HSE06 at r2SCAN's lattice run on theta-Al2O3, pair made of interstitial hydrogen and interstitial hydrogen, charge 0, Cs symmetry, local vibrational mode: the 3rd highest of 5, a rattling of H2 mixed with its rotation, which is far from harmonic finished: harmonic wavenumber = 1103 cm-1
DFT (r2SCAN) run on β-Si3N4 (#176), interstitial carbon, charge +3, Cs symmetry, local vibrational mode: the highest of 3 finished: harmonic wavenumber = 1230 cm-1, harmonic wavenumber (¹³C in place of ¹²C at the defect's C) = 1200 cm-1
DFT (r2SCAN) run on α-quartz SiO2 (#154), interstitial boron, charge -1, C1 symmetry, local vibrational mode: the highest of 2, mainly a stretch of O-B (remark: its lab check passed, but had no case like this) finished: harmonic wavenumber = 1462 cm-1, harmonic wavenumber (¹⁰B in place of ¹¹B at the defect's B) = 1501 cm-1, harmonic wavenumber (¹⁸O in place of ¹⁶O at an O 1.31 Å from the defect's B) = 1428 cm-1
RPBE at r2SCAN's lattice run on Si, pair made of interstitial nitrogen and substitutional nitrogen, charge 0, C2 symmetry, local vibrational mode: the 3rd highest of 4, shared by the defect's N and N finished: harmonic wavenumber (64-site cell, one k-point) = 706 cm-1
DFT-PBEsol run on a-HfO2 with an areal F density of 6.7 atoms nm⁻², band of the Hf-F stretch of F bonded to Hf (mixed with the antisymmetric Hf-O stretch of O bonded to three Hf; one mode per cell), 1.2 nm² cell (remark: such values missed their lab check in r2SCAN+rVV10; one small patch, and a learned potential made the glass) finished: harmonic wavenumber = 639 cm-1
RPBE at r2SCAN's lattice run on 4H-SiC (#186), pair made of interstitial hydrogen and a silicon-on-carbon antisite, 4H polytype, charge +1, Cs symmetry, local vibrational mode: the 2nd highest of 3 finished: harmonic wavenumber = 1089 cm-1
r2SCAN+rVV10 run on Ge(100)-(2×1) with the dangling bond of each dimer atom saturated by H, band of the C-H stretch of CH3 bonded to N (the higher in wavenumber of 2 such; 2 modes per cell) at the reacting site after the step Ge-H* + SiMe3(NMe2) → Ge-NMe2* + SiHMe3, 1.3 nm² cell (remark: the product may have lower forms) finished: harmonic wavenumber (intensity-weighted mean) = 3008 cm-1, anharmonic wavenumber (Morse estimate) = 2878 cm-1, harmonic wavenumber with D in place of H = 2215 cm-1
PBEsol at r2SCAN's lattice run on GaAs, pair made of arsenic-site silicon and arsenic-site sulfur, charge 0, Cs symmetry, local vibrational mode: the 3rd highest of 3, mainly a stretch of Ga-Si finished: harmonic wavenumber (64-site cell, one k-point) = 374 cm-1